Computed values

FrNaLiP in Pmn2₁
functional: r2SCANh
remark: doubtful: it includes the strain energy of another functional's geometry
ΔH_mix relative to FrNa₂P (Pmmn) and FrLi₂P (Pmmn): 46.60 meV/atom